Relaxed structures from a DFT study of CHCHCCCHCHC adsorbed on Ir(100)

They can include metastable forms and reference structures, such as a clean host or a free molecule. Learned potentials proposed many of the starting structures, and made any amorphous part.

A slab (C7H4Ir80), relaxed in rev-vdW-DF2 with the first 48 atoms held:
91
Lattice="10.9144 0 0 0 10.9144 0 0 0 25" pbc="T T F"
Ir 0 0 6
Ir 2.729 0 6
Ir 5.457 0 6
Ir 8.186 0 6
Ir 0 2.729 6
Ir 2.729 2.729 6
Ir 5.457 2.729 6
Ir 8.186 2.729 6
Ir 0 5.457 6
Ir 2.729 5.457 6
Ir 5.457 5.457 6
Ir 8.186 5.457 6
Ir 0 8.186 6
Ir 2.729 8.186 6
Ir 5.457 8.186 6
Ir 8.186 8.186 6
Ir 1.364 1.364 7.929
Ir 4.093 1.364 7.929
Ir 6.822 1.364 7.929
Ir 9.55 1.364 7.929
Ir 1.364 4.093 7.929
Ir 4.093 4.093 7.929
Ir 6.822 4.093 7.929
Ir 9.55 4.093 7.929
Ir 1.364 6.822 7.929
Ir 4.093 6.822 7.929
Ir 6.822 6.822 7.929
Ir 9.55 6.822 7.929
Ir 1.364 9.55 7.929
Ir 4.093 9.55 7.929
Ir 6.822 9.55 7.929
Ir 9.55 9.55 7.929
Ir 0 0 9.859
Ir 2.729 0 9.859
Ir 5.457 0 9.859
Ir 8.186 0 9.859
Ir 0 2.729 9.859
Ir 2.729 2.729 9.859
Ir 5.457 2.729 9.859
Ir 8.186 2.729 9.859
Ir 0 5.457 9.859
Ir 2.729 5.457 9.859
Ir 5.457 5.457 9.859
Ir 8.186 5.457 9.859
Ir 0 8.186 9.859
Ir 2.729 8.186 9.859
Ir 5.457 8.186 9.859
Ir 8.186 8.186 9.859
Ir 1.38 1.359 11.815
Ir 4.096 1.356 11.814
Ir 6.824 1.358 11.821
Ir 9.555 1.352 11.831
Ir 1.354 4.093 11.813
Ir 4.075 4.095 11.796
Ir 6.811 4.095 11.833
Ir 9.527 4.077 11.845
Ir 1.362 6.811 11.808
Ir 4.087 6.816 11.802
Ir 6.822 6.824 11.81
Ir 9.555 6.795 11.808
Ir 4.111 9.547 11.822
Ir 1.389 9.55 11.805
Ir 6.82 9.553 11.808
Ir 9.568 9.571 11.797
Ir 0.008 2.727 13.639
Ir 2.722 2.736 13.633
Ir 2.718 5.452 13.633
Ir 10.903 5.451 13.644
Ir 0.025 8.182 13.619
Ir 2.71 8.178 13.63
Ir 8.309 8.189 13.624
Ir 0.061 10.908 13.635
Ir 2.763 10.909 13.646
Ir 8.201 2.733 13.695
Ir 5.417 2.763 13.714
Ir 5.443 5.458 13.676
Ir 5.35 8.163 13.701
Ir 8.133 5.522 13.756
Ir 8.344 10.878 13.765
Ir 5.49 10.891 13.898
C 6.262 1.553 14.925
C 6.958 8.524 15.074
C 6.862 9.976 15.179
C 6.731 6.009 15.259
C 6.32 7.381 15.64
C 7.417 1.35 15.734
C 7.76 10.863 15.879
H 6.676 5.279 16.08
H 7.842 2.12 16.383
H 5.658 7.487 16.509
H 8.511 10.51 16.588

A slab (C7H4Ir80), relaxed in rev-vdW-DF2 with the first 48 atoms held:
91
Lattice="10.9144 0 0 0 10.9144 0 0 0 25" pbc="T T F"
Ir 0 0 6
Ir 2.729 0 6
Ir 5.457 0 6
Ir 8.186 0 6
Ir 0 2.729 6
Ir 2.729 2.729 6
Ir 5.457 2.729 6
Ir 8.186 2.729 6
Ir 0 5.457 6
Ir 2.729 5.457 6
Ir 5.457 5.457 6
Ir 8.186 5.457 6
Ir 0 8.186 6
Ir 2.729 8.186 6
Ir 5.457 8.186 6
Ir 8.186 8.186 6
Ir 1.364 1.364 7.929
Ir 4.093 1.364 7.929
Ir 6.822 1.364 7.929
Ir 9.55 1.364 7.929
Ir 1.364 4.093 7.929
Ir 4.093 4.093 7.929
Ir 6.822 4.093 7.929
Ir 9.55 4.093 7.929
Ir 1.364 6.822 7.929
Ir 4.093 6.822 7.929
Ir 6.822 6.822 7.929
Ir 9.55 6.822 7.929
Ir 1.364 9.55 7.929
Ir 4.093 9.55 7.929
Ir 6.822 9.55 7.929
Ir 9.55 9.55 7.929
Ir 0 0 9.859
Ir 2.729 0 9.859
Ir 5.457 0 9.859
Ir 8.186 0 9.859
Ir 0 2.729 9.859
Ir 2.729 2.729 9.859
Ir 5.457 2.729 9.859
Ir 8.186 2.729 9.859
Ir 0 5.457 9.859
Ir 2.729 5.457 9.859
Ir 5.457 5.457 9.859
Ir 8.186 5.457 9.859
Ir 0 8.186 9.859
Ir 2.729 8.186 9.859
Ir 5.457 8.186 9.859
Ir 8.186 8.186 9.859
Ir 1.377 1.361 11.831
Ir 4.094 1.355 11.807
Ir 6.813 1.365 11.812
Ir 9.555 1.389 11.826
Ir 1.359 4.098 11.818
Ir 4.086 4.09 11.813
Ir 6.804 4.099 11.815
Ir 9.543 4.121 11.832
Ir 1.369 6.821 11.809
Ir 4.099 6.802 11.787
Ir 6.812 6.822 11.805
Ir 9.555 6.824 11.834
Ir 1.37 9.547 11.812
Ir 4.092 9.568 11.807
Ir 6.812 9.562 11.808
Ir 9.539 9.558 11.804
Ir 5.444 0.003 13.64
Ir 8.174 0.012 13.634
Ir 5.454 2.72 13.635
Ir 8.169 2.732 13.636
Ir 5.426 5.459 13.641
Ir 8.126 5.466 13.64
Ir 2.857 8.159 13.636
Ir 5.466 8.185 13.621
Ir 8.149 8.199 13.631
Ir 10.907 0 13.678
Ir 2.754 2.682 13.725
Ir 10.888 2.729 13.677
Ir 10.803 8.233 13.706
Ir 2.686 10.858 13.749
Ir 10.761 5.499 13.788
Ir 2.707 5.463 13.882
C 1.893 3.914 14.914
C 1.494 7.864 15.073
C 1.369 6.425 15.167
C 1.287 10.386 15.259
C 0.857 9.019 15.633
C 0.751 4.169 15.732
C 0.458 5.575 15.893
H 1.243 0.202 16.079
H 0.277 3.408 16.358
H 0.193 8.925 16.503
H 10.643 5.945 16.617

A slab (C7H4Ir80), relaxed in rev-vdW-DF2 with the first 48 atoms held:
91
Lattice="10.9144 0 0 0 10.9144 0 0 0 25" pbc="T T F"
Ir 0 0 6
Ir 2.729 0 6
Ir 5.457 0 6
Ir 8.186 0 6
Ir 0 2.729 6
Ir 2.729 2.729 6
Ir 5.457 2.729 6
Ir 8.186 2.729 6
Ir 0 5.457 6
Ir 2.729 5.457 6
Ir 5.457 5.457 6
Ir 8.186 5.457 6
Ir 0 8.186 6
Ir 2.729 8.186 6
Ir 5.457 8.186 6
Ir 8.186 8.186 6
Ir 1.364 1.364 7.929
Ir 4.093 1.364 7.929
Ir 6.822 1.364 7.929
Ir 9.55 1.364 7.929
Ir 1.364 4.093 7.929
Ir 4.093 4.093 7.929
Ir 6.822 4.093 7.929
Ir 9.55 4.093 7.929
Ir 1.364 6.822 7.929
Ir 4.093 6.822 7.929
Ir 6.822 6.822 7.929
Ir 9.55 6.822 7.929
Ir 1.364 9.55 7.929
Ir 4.093 9.55 7.929
Ir 6.822 9.55 7.929
Ir 9.55 9.55 7.929
Ir 0 0 9.859
Ir 2.729 0 9.859
Ir 5.457 0 9.859
Ir 8.186 0 9.859
Ir 0 2.729 9.859
Ir 2.729 2.729 9.859
Ir 5.457 2.729 9.859
Ir 8.186 2.729 9.859
Ir 0 5.457 9.859
Ir 2.729 5.457 9.859
Ir 5.457 5.457 9.859
Ir 8.186 5.457 9.859
Ir 0 8.186 9.859
Ir 2.729 8.186 9.859
Ir 5.457 8.186 9.859
Ir 8.186 8.186 9.859
Ir 1.361 1.37 11.806
Ir 4.113 1.378 11.781
Ir 6.835 1.365 11.808
Ir 9.561 1.357 11.818
Ir 1.371 4.095 11.847
Ir 4.091 4.091 11.824
Ir 6.825 4.088 11.819
Ir 9.548 4.09 11.82
Ir 1.354 6.827 11.839
Ir 4.08 6.825 11.818
Ir 6.82 6.824 11.812
Ir 9.544 6.815 11.815
Ir 4.096 9.53 11.809
Ir 6.821 9.542 11.812
Ir 9.547 9.541 11.811
Ir 1.364 9.552 11.813
Ir 2.844 0.025 13.627
Ir 5.473 0.004 13.618
Ir 5.464 2.728 13.636
Ir 8.192 2.722 13.639
Ir 5.452 5.458 13.633
Ir 8.166 5.463 13.638
Ir 5.444 8.179 13.641
Ir 8.177 8.18 13.636
Ir 8.167 10.91 13.631
Ir 2.77 2.699 13.699
Ir 2.765 5.481 13.655
Ir 10.912 8.181 13.688
Ir 10.82 10.898 13.705
Ir 0.014 2.681 13.847
Ir 10.903 5.467 13.757
Ir 2.679 8.252 13.756
C 1.505 0.391 15.078
C 0.284 4.183 15.145
C 1.379 1.843 15.223
C 1.292 8.769 15.262
C 0.882 10.144 15.642
H 1.249 8.045 16.089
C 1.555 2.666 16.398
C 0.956 3.912 16.364
H 0.218 10.24 16.512
H 2.178 2.328 17.231
H 1.071 4.66 17.151

A slab (C7H4Ir80), relaxed in rev-vdW-DF2 with the first 48 atoms held:
91
Lattice="10.9144 0 0 0 10.9144 0 0 0 25" pbc="T T F"
Ir 0 0 6
Ir 2.729 0 6
Ir 5.457 0 6
Ir 8.186 0 6
Ir 0 2.729 6
Ir 2.729 2.729 6
Ir 5.457 2.729 6
Ir 8.186 2.729 6
Ir 0 5.457 6
Ir 2.729 5.457 6
Ir 5.457 5.457 6
Ir 8.186 5.457 6
Ir 0 8.186 6
Ir 2.729 8.186 6
Ir 5.457 8.186 6
Ir 8.186 8.186 6
Ir 1.364 1.364 7.929
Ir 4.093 1.364 7.929
Ir 6.822 1.364 7.929
Ir 9.55 1.364 7.929
Ir 1.364 4.093 7.929
Ir 4.093 4.093 7.929
Ir 6.822 4.093 7.929
Ir 9.55 4.093 7.929
Ir 1.364 6.822 7.929
Ir 4.093 6.822 7.929
Ir 6.822 6.822 7.929
Ir 9.55 6.822 7.929
Ir 1.364 9.55 7.929
Ir 4.093 9.55 7.929
Ir 6.822 9.55 7.929
Ir 9.55 9.55 7.929
Ir 0 0 9.859
Ir 2.729 0 9.859
Ir 5.457 0 9.859
Ir 8.186 0 9.859
Ir 0 2.729 9.859
Ir 2.729 2.729 9.859
Ir 5.457 2.729 9.859
Ir 8.186 2.729 9.859
Ir 0 5.457 9.859
Ir 2.729 5.457 9.859
Ir 5.457 5.457 9.859
Ir 8.186 5.457 9.859
Ir 0 8.186 9.859
Ir 2.729 8.186 9.859
Ir 5.457 8.186 9.859
Ir 8.186 8.186 9.859
Ir 1.346 1.369 11.812
Ir 4.085 1.382 11.815
Ir 6.822 1.373 11.819
Ir 9.544 1.357 11.814
Ir 1.351 4.088 11.797
Ir 4.087 4.099 11.798
Ir 6.828 4.106 11.82
Ir 9.534 4.087 11.827
Ir 1.37 6.823 11.8
Ir 4.091 6.839 11.8
Ir 6.817 6.83 11.824
Ir 9.55 6.812 11.823
Ir 9.559 9.518 11.796
Ir 1.371 9.556 11.797
Ir 4.114 9.58 11.829
Ir 6.831 9.55 11.824
Ir 2.718 0.005 13.634
Ir 2.668 2.739 13.626
Ir 10.88 2.717 13.645
Ir 0.059 5.447 13.622
Ir 2.733 5.465 13.621
Ir 0.034 8.191 13.624
Ir 2.729 8.197 13.628
Ir 5.433 8.193 13.639
Ir 0.009 10.895 13.626
Ir 5.446 0.036 13.719
Ir 5.281 2.775 13.728
Ir 5.391 5.503 13.687
Ir 8.156 8.178 13.738
Ir 8.245 10.82 13.712
Ir 8.362 5.389 13.789
Ir 8.126 2.674 13.908
C 7.373 1.074 14.934
C 6.715 4.994 15.124
C 6.702 3.527 15.174
C 8.266 6.998 15.379
C 6.196 1.22 15.721
C 5.804 2.622 15.845
C 7.679 5.782 15.851
H 9.115 7.302 16.009
H 5.852 0.46 16.428
H 5.045 2.956 16.557
H 8.175 5.303 16.706

A slab (C7H4Ir80), relaxed in rev-vdW-DF2 with the first 48 atoms held:
91
Lattice="10.9144 0 0 0 10.9144 0 0 0 25" pbc="T T F"
Ir 0 0 6
Ir 2.729 0 6
Ir 5.457 0 6
Ir 8.186 0 6
Ir 0 2.729 6
Ir 2.729 2.729 6
Ir 5.457 2.729 6
Ir 8.186 2.729 6
Ir 0 5.457 6
Ir 2.729 5.457 6
Ir 5.457 5.457 6
Ir 8.186 5.457 6
Ir 0 8.186 6
Ir 2.729 8.186 6
Ir 5.457 8.186 6
Ir 8.186 8.186 6
Ir 1.364 1.364 7.929
Ir 4.093 1.364 7.929
Ir 6.822 1.364 7.929
Ir 9.55 1.364 7.929
Ir 1.364 4.093 7.929
Ir 4.093 4.093 7.929
Ir 6.822 4.093 7.929
Ir 9.55 4.093 7.929
Ir 1.364 6.822 7.929
Ir 4.093 6.822 7.929
Ir 6.822 6.822 7.929
Ir 9.55 6.822 7.929
Ir 1.364 9.55 7.929
Ir 4.093 9.55 7.929
Ir 6.822 9.55 7.929
Ir 9.55 9.55 7.929
Ir 0 0 9.859
Ir 2.729 0 9.859
Ir 5.457 0 9.859
Ir 8.186 0 9.859
Ir 0 2.729 9.859
Ir 2.729 2.729 9.859
Ir 5.457 2.729 9.859
Ir 8.186 2.729 9.859
Ir 0 5.457 9.859
Ir 2.729 5.457 9.859
Ir 5.457 5.457 9.859
Ir 8.186 5.457 9.859
Ir 0 8.186 9.859
Ir 2.729 8.186 9.859
Ir 5.457 8.186 9.859
Ir 8.186 8.186 9.859
Ir 1.363 1.357 11.819
Ir 4.084 1.357 11.812
Ir 6.825 1.37 11.814
Ir 9.553 1.364 11.83
Ir 1.36 4.086 11.817
Ir 4.08 4.083 11.805
Ir 6.815 4.091 11.814
Ir 9.555 4.094 11.831
Ir 1.375 6.822 11.832
Ir 4.091 6.824 11.808
Ir 6.81 6.822 11.786
Ir 9.539 6.821 11.818
Ir 1.371 9.541 11.828
Ir 9.57 9.549 11.83
Ir 4.069 9.553 11.812
Ir 6.84 9.574 11.783
Ir 5.459 0.009 13.621
Ir 8.187 -0.001 13.638
Ir 0.003 2.733 13.643
Ir 2.723 2.72 13.638
Ir 5.449 2.706 13.63
Ir 8.182 2.73 13.64
Ir 5.489 8.29 13.627
Ir 0.008 10.904 13.645
Ir 2.727 10.902 13.647
Ir 5.429 5.356 13.709
Ir 2.736 5.452 13.687
Ir 8.117 5.464 13.698
Ir 8.138 8.179 13.688
Ir 10.879 5.448 13.753
Ir 2.807 8.136 13.761
Ir 10.9 8.196 13.76
C 10.236 6.819 15
C 5.892 6.943 15.073
C 7.355 6.843 15.182
C 3.347 6.739 15.259
C 4.725 6.324 15.636
H 2.626 6.693 16.09
C 9.552 6.812 16.266
C 8.182 6.821 16.375
H 4.814 5.658 16.506
H 10.176 6.801 17.166
H 7.714 6.822 17.365
